DFT results

We ran transition-state theory on optB88-vdW//r2SCAN+rVV10 on the reaction O-H* + Hf(NEtMe)4 → O-Hf(NEtMe)3* + HNEtMe (Hf(NEtMe)4 = tetrakis(ethylmethylamido)hafnium) on hydroxylated monoclinic ZrO2(-111), with 4.5 bridging OH per nm² (1.33 nm² cell, gas at 10 Pa) (remark: r2SCAN+rVV10 missed its lab check on sticking probabilities; includes a rearrangement of the surface; with estimated vibrations) and found that its log10 of the rate constant from the adsorbed state in s⁻¹ at 250 °C is 11.1.
When the reaction [C8H11O2Si]* + Ru(tmm)(CO)3 → [C8H11O2Si]Ru(tmm)(CO)2* + CO (Ru(tmm)(CO)3 = tricarbonyl(trimethylenemethane)ruthenium) at a full inhibitor layer of trimethoxy(phenyl)silane (bound by SiPh(OMe)3 + H* → SiC8H11O2* + CH4O; 2.1 per nm²), less one molecule per cell, on amorphous SiO2 surface with an OH density of 4.1 nm⁻² (10 Pa gas pressure, 1.45 nm² cell) is calculated with transition-state theory on HSE06-D3(BJ)//r2SCAN+rVV10 (remark: not checked against measurements; an unconfirmed saddle; one patch of a glass that a learned potential made; the reference layer relaxed to a lower form; the slab has a lower form; with estimated vibrations), the log10 of the rate constant from the adsorbed state in s⁻¹ at 250 °C is -11.4.
We ran transition-state theory on HSE06-D3(BJ)//r2SCAN+rVV10 on the reaction [C2H3O2]* + AlMe3 → Me* + [C2H3O2]AlMe2* (AlMe3 = trimethylaluminium) at a full inhibitor layer of acetic acid (bound by AcOH + OH* → C2H3O2* + H2O; 5.4 per nm²), less one molecule per cell, on amorphous Al2O3 surface with an OH density of 7.2 nm⁻² (10 Pa gas pressure, 1.11 nm² cell) (remark: not checked against measurements; one patch of a glass that a learned potential made; the reference layer relaxed to a lower form; the slab has a lower form; with estimated vibrations) and found that its log10 of the rate constant from the adsorbed state in s⁻¹ at 250 °C is -6.4.
When the reaction Mo(CO)6 → MoC6O6(NH2)* (in which the surface's Si-N bond parts, with what it took from the surface in brackets) at a full inhibitor layer of butanoic acid (bound by nPrCOOH + NH2* → C4H7O2* + NH3; 4.3 per nm²) on NH2/NH-terminated amorphous Si3N4 (4.3 NH2/nm², 4.3 NH/nm²) (10 Pa gas pressure, 1.16 nm² cell) is calculated with transition-state theory on rev-vdW-DF2//r2SCAN+rVV10 (remark: not checked against measurements; an unconfirmed saddle; its edge-sharing tetrahedra may be unusually reactive; one patch of a glass that a learned potential made; the slab has a lower form; with estimated vibrations), the log10 of the rate constant from the adsorbed state in s⁻¹ at 250 °C is -10.7.
When the reaction Hf(NMe2)4 → Hf(NMe2)3* + NMe2* (Hf(NMe2)4 = tetrakis(dimethylamido)hafnium) at a full inhibitor layer of butylphosphonic acid (bound by BuPO3H2 + OH* → PC4H10O3* + H2O; 5.6 per nm²), less one molecule per cell, on Cu native-oxide surrogate, Cu2O(100) with 5.6 bridging OH per square nanometer (10 Pa gas pressure, 1.43 nm² cell) is calculated with transition-state theory on rev-vdW-DF2//r2SCAN+rVV10 (remark: not checked against measurements; from a constrained structure, not a true saddle; the reference layer relaxed to a lower form; with estimated vibrations), the log10 of the rate constant from the adsorbed state in s⁻¹ at 250 °C is -68.9.
We ran transition-state theory on optB88-vdW//r2SCAN+rVV10 on the reaction MoOF4 → MoOF4* (between the inhibitors) at a full inhibitor layer of butanethiol (bound by BuSH → C4H9S* + ½ H2; 5.9 per nm²), less one molecule per cell, on bare Mo(110) (1.54 nm² cell, gas at 10 Pa) (remark: not checked against measurements; from a constrained structure, not a true saddle; the adsorbed precursor is ionized, so this holds only at about one per cell; the inhibitors move aside, over an unknown barrier; the top may be a constrained point on the way into the layer; with estimated vibrations) and found that its log10 of the rate constant from the adsorbed state in s⁻¹ at 400 °C is 10.1.
We ran transition-state theory on optB88-vdW//r2SCAN+rVV10 on the reaction Mo(PhEt)2 → Mo(PhEt)* + PhEt (Mo(PhEt)2 = bis(ethylbenzene)molybdenum) on amorphous Ta2O5 surface with an OH density of 4.7 nm⁻² (10 Pa gas pressure, 1.27 nm² cell) (remark: r2SCAN+rVV10 missed its lab check on sticking probabilities; a lower path may exist; crowded by its periodic images; from a constrained structure, not a true saddle; one patch of a glass that a learned potential made; the slab has a lower form; with estimated vibrations) and found that its log10 of the rate constant from the adsorbed state in s⁻¹ at 250 °C is -10.3.
When the reaction [C4H7O]* + Ru(dmbd)(CO)3 → [C4H7O]Ru(dmbd)(CO)2* + CO (Ru(dmbd)(CO)3 = tricarbonyl(2,3-dimethylbutadiene)ruthenium) at a full inhibitor layer of butanal (bound by butanal → C4H7O* + ½ H2; 3.8 per nm²) on clean Ru(0001) (10 Pa gas pressure, 1.57 nm² cell) is calculated with transition-state theory on rev-vdW-DF2//r2SCAN+rVV10 (remark: not checked against measurements; from a constrained structure, not a true saddle; the constraint may raise the top; the products lie above the transition state; with estimated vibrations), the log10 of the rate constant from the adsorbed state in s⁻¹ at 250 °C is -11.3.
When the reaction C6H6 → C6H5* + H* (by C-H scission, with the H going to the surface's N) on clean TiN(100) (10 Pa gas pressure, 1.16 nm² cell) is calculated with transition-state theory on rev-vdW-DF2//r2SCAN+rVV10 (remark: this method missed its lab check on sticking probabilities; its electronic state is in doubt; with estimated vibrations), the log10 of the rate constant from the adsorbed state in s⁻¹ at 250 °C is -0.2.
When the reaction InMe3 → InMe2* + Me* (InMe3 = trimethylindium) on amorphous HfO2 with 6.7 OH per nm² (1.19 nm² cell, gas at 10 Pa) is calculated with transition-state theory on HSE06-D3(BJ)//r2SCAN+rVV10 (remark: r2SCAN+rVV10 missed its lab check on sticking probabilities; one patch of a glass that a learned potential made; the saddle may be that of another motion; with estimated vibrations), the log10 of the rate constant from the adsorbed state in s⁻¹ at 250 °C is 8.6.
We ran transition-state theory on optB88-vdW//r2SCAN+rVV10 on the reaction Ru(EtCp)2 → Ru(EtCp)* + EtCp* (Ru(EtCp)2 = bis(ethylcyclopentadienyl)ruthenium) at a full inhibitor layer of butanethiol (bound by BuSH → C4H9S* + ½ H2; 6.1 per nm²) on clean Co(0001) (10 Pa gas pressure, 1.47 nm² cell) (remark: not checked against measurements; a surface atom is drawn up, over an unknown barrier; from a constrained structure, not a true saddle; the top may be a constrained point on the way into the layer; with estimated vibrations) and found that its log10 of the rate constant from the adsorbed state in s⁻¹ at 250 °C is -30.7.
When the reaction BuSH → SH* + C4H9* (BuSH = butanethiol) on clean Cu(111) (10 Pa gas pressure, 0.88 nm² cell) is calculated with transition-state theory on rev-vdW-DF2//r2SCAN+rVV10 (remark: this method missed its lab check on sticking probabilities; with estimated vibrations), the log10 of the rate constant from the adsorbed state in s⁻¹ at 250 °C is 3.2.
We ran transition-state theory on optB88-vdW//r2SCAN+rVV10 on the reaction BuPO3H2 → C4H10O3P* + H* (by C-H scission; BuPO3H2 = butylphosphonic acid) on bare C54-TiSi2(001) (1.57 nm² cell, gas at 10 Pa) (remark: r2SCAN+rVV10 missed its lab check on sticking probabilities; other bonds change too; the slab has a lower form; with estimated vibrations) and found that its log10 of the rate constant from the adsorbed state in s⁻¹ at 250 °C is 1.6.
We ran transition-state theory on rev-vdW-DF2//r2SCAN+rVV10 on the reaction Hf(OtBu)4 → Hf(OtBu)3* + OtBu* (Hf(OtBu)4 = tetrakis(tert-butoxo)hafnium) at a full inhibitor layer of butylphosphonic acid (bound by BuPO3H2 → PC4H10O3* + ½ H2; 5.4 per nm²), less one molecule per cell, on clean W(110) (10 Pa gas pressure, 1.48 nm² cell) (remark: not checked against measurements; a surface atom is drawn up, over an unknown barrier; from a constrained structure, not a true saddle; the inhibitors move aside, over an unknown barrier; the reference layer relaxed to a lower form; with estimated vibrations) and found that its log10 of the rate constant from the adsorbed state in s⁻¹ at 250 °C is -92.7.
We ran transition-state theory on rev-vdW-DF2//r2SCAN+rVV10 on the reaction Hf(NMe2)4 → Hf(NMe2)3* + NMe2* (Hf(NMe2)4 = tetrakis(dimethylamido)hafnium) at a full inhibitor layer of aniline (bound by aniline → C6H6N* + ½ H2; 4.3 per nm²) on clean NiAl(110) (10 Pa gas pressure, 0.92 nm² cell) (remark: not checked against measurements; from a constrained structure, not a true saddle; its electronic state is in doubt; the inhibitors move aside, over an unknown barrier; with estimated vibrations) and found that its log10 of the rate constant from the adsorbed state in s⁻¹ at 250 °C is -39.1.
We ran transition-state theory on optB88-vdW//r2SCAN+rVV10 on the reaction O-[C3H9Si]* + MoCl5 → O-MoCl4* + [C3H9Si]Cl at a full inhibitor layer of (dimethylamino)trimethylsilane (bound by SiMe3(NMe2) + H* → SiC3H9* + C2H7N; 2.5 per nm²), less one molecule per cell, on disordered RuO2 adlayer on Ru(0001) with surface OH coverage of 3.8 per nm² (model of native RuOx on Ru) (10 Pa gas pressure, 1.57 nm² cell) (remark: not checked against measurements; a surface atom is drawn up, over an unknown barrier; an unconfirmed saddle; its electronic state is in doubt; one patch of a glass that a learned potential made; other bonds change too; with estimated vibrations) and found that its log10 of the rate constant from the adsorbed state in s⁻¹ at 400 °C is -5.0.
When the reaction Si-H* + SiMe3(NMe2) → Si-SiMe3* + HNMe2 (SiMe3(NMe2) = (dimethylamino)trimethylsilane) on NH2/H-terminated Si(100)-(2×1) (one of each per dimer, all NH2 on the same side of the dimer row) (10 Pa gas pressure, 1.18 nm² cell) is calculated with transition-state theory on ωB97M-V//r2SCAN+rVV10 (remark: r2SCAN+rVV10 missed its lab check on sticking probabilities; a higher saddle may lie on the way; the saddle covers only part of the step; with estimated vibrations), the log10 of the rate constant from the adsorbed state in s⁻¹ at 250 °C is -5.5.
When the reaction N-H* + Ru(PhEt)(Et-chd) → N-Ru(PhEt)(Et-chd·H)* (Ru(PhEt)(Et-chd) = (1-ethyl-1,4-cyclohexadiene)(ethylbenzene)ruthenium) on AlN(0001) with three NH2 and one NH3 per four surface Al atoms (10 Pa gas pressure, 1.00 nm² cell) is calculated with transition-state theory on HSE06-D3(BJ)//r2SCAN+rVV10 (remark: r2SCAN+rVV10 missed its lab check on sticking probabilities; a lower path may exist; crowded by its periodic images; the polar slab has an unscreened field; with estimated vibrations), the log10 of the rate constant from the adsorbed state in s⁻¹ at 250 °C is -16.6.
We ran transition-state theory on rev-vdW-DF2//r2SCAN+rVV10 on the reaction O-[C6H11]* + MoO2Cl2 → O-MoOCl2(O[C6H11])* at a full inhibitor layer of 3-hexyne (bound by hexyne + H* → C6H11*; 2.7 per nm²) on amorphous TiO2 surface with an OH density of 4.1 nm⁻² (10 Pa gas pressure, 1.46 nm² cell) (remark: not checked against measurements; an unconfirmed saddle; one patch of a glass that a learned potential made; with estimated vibrations) and found that its log10 of the rate constant from the adsorbed state in s⁻¹ at 400 °C is 5.5.